Simulation summary

PET-OMat-S (machine-learned potential) gives Ta4WC5 (Immm) a lowest optical phonon at the zone centre (negative if imaginary) of 52.96 cm⁻¹.
MEAM (force field) predicts that Fe1 Pd1 (P6̄m2, #187) has a lowest optical phonon at the zone centre (negative if imaginary) of 102.7 cm⁻¹.
PET-OMat-S (machine-learned potential) gives S3 Se1 Te1 Zn5 (Imm2, #44) a lowest optical phonon at the zone centre (negative if imaginary) of 46.84 cm⁻¹.
LDA gives Ge2 S5 Sc2 (P3̄m1, #164) a lowest optical phonon at the zone centre (negative if imaginary) of 35.97 cm⁻¹.
SevenNet-0 (machine-learned potential) predicts that C1 Hf2 N2 Ti1 (P3m1, #156) has a lowest optical phonon at the zone centre (negative if imaginary) of 81.10 cm⁻¹.
MACE-MPA-0 (machine-learned potential) predicts that Mg1 O3 Si1 (C2/m, #12) has a lowest optical phonon at the zone centre (negative if imaginary) of 142.7 cm⁻¹.
LDA predicts that Pb1 Te2 Zn1 (P6₃mc, #186) has a lowest optical phonon at the zone centre (negative if imaginary) of 13.15 cm⁻¹.
PET-OMat-S (machine-learned potential) predicts that Co1 Pd1 Si2 (P2₁, #4) has a lowest optical phonon at the zone centre (negative if imaginary) of 97.11 cm⁻¹.
PET-OMAD-S (machine-learned potential) predicts that ordered Ta₀.₅Nb₀.₅N (P6̄m2, #187) has a lowest optical phonon at the zone centre (negative if imaginary) of 168.3 cm⁻¹.
PBEsol predicts that In2BrI (Amm2) has a lowest optical phonon at the zone centre (negative if imaginary) of 13.01 cm⁻¹.
SevenNet-l3i5 (machine-learned potential) predicts that Cd1 Pb1 Pt1 (P4/nmm, #129) has a lowest optical phonon at the zone centre (negative if imaginary) of 54.51 cm⁻¹.
PET-OMat-S+D3(BJ) (machine-learned potential) gives Ga3 In3 Se2 Te4 (Cm, #8) a lowest optical phonon at the zone centre (negative if imaginary) of 34.01 cm⁻¹.
PBEsol gives ordered Hf₀.₈Ti₀.₂N (I4/mmm, #139) a lowest optical phonon at the zone centre (negative if imaginary) of 87.11 cm⁻¹.
MACE-MPA-0 (machine-learned potential) gives Cd1 Co1 Ge1 Ni1 (P4mm, #99) a lowest optical phonon at the zone centre (negative if imaginary) of 83.55 cm⁻¹.
PBEsol predicts that In3 N6 Sc2 Y1 (C2/m, #12) has a lowest optical phonon at the zone centre (negative if imaginary) of 118.9 cm⁻¹.
PET-OMat-S (machine-learned potential) gives BaAg2TiS4 (I222) a lowest optical phonon at the zone centre (negative if imaginary) of 36.14 cm⁻¹.